| Compound | Method | Result |
|---|---|---|
| CaGeN2(100) deposited on CaMg2N2(10-11) | r²SCAN+rVV10 with HSE06 band edges | valence band discontinuity ΔEv (positive if higher in CaGeN2) -0.312 eV; conduction band discontinuity ΔEc (positive if higher in CaGeN2) 0.391 eV |
| Mg2Ge(111) with a Si(111) overlayer | r²SCAN+rVV10 | closest atomic contact across the interface 2.60 Å |
| Cu(100) with a ZrAl3(101) overlayer, lattice match 2 | r²SCAN+rVV10 | separation work 3.19 J m-2; closest atomic contact across the interface 2.29 Å; contact potential difference Φ(ZrAl3) − Φ(Cu) -0.206 eV |
| Al0.1875Ga0.8125N/Al0.875Ga0.125N heterostructure on Al0.1875Ga0.8125N(10−10) | HSE06 + spin-orbit coupling | conduction band discontinuity ΔEc (positive if higher in Al0.875Ga0.125N) 0.764 eV; computed energy gap of Al0.1875Ga0.8125N 3.62 eV; computed energy gap of Al0.875Ga0.125N 4.88 eV |